First-principles data

monolayer WSe2 capped with amorphous Al2O3, O atom (bonded to 2 Al at 1.68 to 1.72 Å with an angle of 116°; 0.0 Å from the defect's centre; 1.5 Å into the amorphous Al2O3 from the interface) at an O dangling bond (backed by two Al) (charge -1; 1.5 Å into the amorphous Al2O3 from the interface) in a stack | HSE06 on HSE06+D3(BJ) geometries (remark: one small model of the interface) | intrinsic-atomic-orbital (IAO) charge of O (ground state): -0.96 e